We ran r²SCAN+rVV10 on cubic Ge (110) deposited on cubic BaO (100), coincidence cell 2 and found that its interface separation energy is 0.804 J/m2, its shortest distance across the interface is 1.87 angstrom and its interface dipole potential step ΔV is 2.71 eV.
When I-42m Cu2CdSiTe4(103) on Pnma CaSc2O4(100) is calculated with r²SCAN+rVV10, the interface separation energy is 0.641 J/m2, the shortest distance across the interface is 1.91 angstrom and the interface dipole potential step ΔV is 1.16 eV.
When orthorhombic Zn2SnO4 (101) [spinel (111)] deposited on hexagonal MoS2 (0001) is calculated with r²SCAN+rVV10, the interface separation energy is 0.445 J/m2, the shortest distance across the interface is 2.49 angstrom and the interface dipole potential step ΔV is 1.88 eV.
When Fm-3m Al(100) on Pa-3 RuTe2(100) is calculated with r²SCAN+rVV10 (remark: this method failed a lab check: work of separation), the interface separation energy is 1.26 J/m2.